{"formula": "La₂Pd₃ZnGe₄", "sg": "P-4m2, No. 115", "case": "Znᵢ (q = 0), periodic cell with 30 atoms", "xc": "optB88-vdW", "density of states within about 0.4 eV of the Fermi level [states/eV per atom]": 0.384}
{"formula": "CoNi₇Ge₄", "sg": "Pm, No. 6", "case": "V_Ni (q = 0) (site 5 of 7), periodic cell with 24 atoms", "xc": "LDA", "density of states within about 0.4 eV of the Fermi level [states/eV per atom]": 0.502}
{"formula": "ScPtPd2", "sg": "P4/mmm", "case": "neutral Sc vacancy, 32-atom cell", "xc": "r2SCAN", "density of states within about 0.4 eV of the Fermi level [states/eV per atom]": 0.785}
{"formula": "Ru₃PtPd₂Si₃", "sg": "Pm, No. 6", "case": "Ag_Pt, site fraction 1/4", "xc": "BEEF-vdW", "density of states within about 0.4 eV of the Fermi level [states/eV per atom]": 0.708}
{"formula": "SrMgTiPt₂", "sg": "I-4m2, No. 119", "xc": "r2SCAN", "density of states within about 0.4 eV of the Fermi level [states/eV per atom]": 0.826}
{"formula": "L12 TiPd3", "sg": "Pm-3m", "case": "Co substituting for Pd, 1 in 24", "xc": "HSE06", "remark": "doubtful", "density of states within about 0.4 eV of the Fermi level [states/eV per atom]": 0.135}
{"formula": "BaMg₂AgIn", "sg": "I4mm, No. 107", "case": "Oᵢ (q = 0), periodic cell with 45 atoms", "xc": "r2SCAN", "density of states within about 0.4 eV of the Fermi level [states/eV per atom]": 0.629}
{"formula": "Cu2In", "sg": "Fd-3m", "case": "neutral Cu vacancy, 24-atom cell", "xc": "PBEsol", "remark": "doubtful", "density of states within about 0.4 eV of the Fermi level [states/eV per atom]": 0.353}
{"formula": "Ru₃Co₆Cu₅", "sg": "P3m1, No. 156", "xc": "r2SCAN", "density of states within about 0.4 eV of the Fermi level [states/eV per atom]": 0.803, "spin polarisation near the Fermi level [%]": -21.92, "largest spin moment on one atom [μB]": 1.925}
{"formula": "TaW3S5Se3", "sg": "Pm", "case": "neutral S vacancy (site 5 of 5), 24-atom cell", "xc": "LDA", "remark": "doubtful: the average over energy may be far from the value at the Fermi level itself, and can even change the other way", "density of states within about 0.4 eV of the Fermi level [states/eV per atom]": 0.161}
{"formula": "L21 Ni₂CuSb", "case": "V_Ni (q = 0), periodic cell with 32 atoms", "xc": "HSE06", "density of states within about 0.4 eV of the Fermi level [states/eV per atom]": 0.348}
{"formula": "NbMo₅", "sg": "C2/m, No. 12", "xc": "PBEsol", "density of states within about 0.4 eV of the Fermi level [states/eV per atom]": 0.567, "shear modulus (Hill average) [GPa]": 119.3, "Young's modulus (Hill average) [GPa]": 311.1, "Poisson's ratio (Hill average)": 0.304, "longitudinal speed of sound in a polycrystal [km/s]": 6.467, "transverse speed of sound in a polycrystal [km/s]": 3.430}
{"formula": "ScFe₅Ga₇", "sg": "Imm2, No. 44", "xc": "PBEsol", "remark": "doubtful: it relaxed to a cell whose proportions differ from the given one's by over 8%", "density of states within about 0.4 eV of the Fermi level [states/eV per atom]": 0.634, "spin polarisation near the Fermi level [%]": -18.85, "largest spin moment on one atom [μB]": 2.168}
{"formula": "Nb2Mo4IrAl", "sg": "Pm", "case": "neutral Ir-on-Nb antisite (site 1 of 2), 32-atom cell", "xc": "LDA", "density of states within about 0.4 eV of the Fermi level [states/eV per atom]": 0.910}
{"formula": "HfTaSe₂Te₂", "sg": "P2/m, No. 10", "case": "Bi_Hf, site fraction 1/4", "xc": "HSE06+D3(BJ)", "density of states within about 0.4 eV of the Fermi level [states/eV per atom]": 0.313}
{"formula": "In5AlN4P2", "sg": "P3m1", "case": "Zn substituting for In (site 5 of 5), 20% Zn", "xc": "LDA", "density of states within about 0.4 eV of the Fermi level [states/eV per atom]": 0.145}